According to r2SCAN + SOC, Y2SiI2 in P-3m1 has a r2SCAN gap with the coupling of 0.16 eV.